Calculated properties

Crystal	Space group	Case	Theory	Result
Pb2GeSiP4	I-4	on the lattice of Hg2GeSiP4	SCAN	electronic DOS in a window of about ±0.2 eV centered on the Fermi energy 0.249 states/eV per atom
tetragonal In₅ZnZr₄	No. 123	-	r²SCAN	formation enthalpy -0.29 eV per atom